Calculated properties

crystal & symmetry & theory & result \\
\hline
Mg4Mo3O13 & P-43m & DFT-PBE & theoretical minimum direct energy gap 4.01 eV \\
Li$_4$GeO$_4$ & Cmcm, #63 & DFT-r2SCAN & density 3.19 g cm⁻³; decomposition energy (negative if stable) -32 meV per atom; cohesive energy 4.54 eV/atom \\
Ru2MnSb & P4/mmm & DFT-r2SCAN & K$_0$ 206 GPa \\
Sr$_2$MgP$_2$ & P2$_1$/c, #14 & r2SCAN+rVV10 & V/N 26.2 Å^3/atom \\